Crystal, Space group, Method, Result
rhombohedral YCrF6, R-3, r²SCAN, max. atomic moment 2.40 Bohr magnetons; magnetisation μ_0M 0.00 T; FM stabilisation energy against the most favourable competing order 0.0 meV per magnetic atom
Cs2CdI4, I-42m, r2SCAN+rVV10, B_0 9 GPa; shear modulus G 6 GPa; modulus of elasticity 15 GPa